First-principles data

- SrCuSbTe3 (space group P21/m): r2SCAN+rVV10 K_0 38 GPa
- Pd₃Ca₂O₈ (space group C2/m, No. 12): r²SCAN energy spacing of the two uppermost valence bands 0.05 eV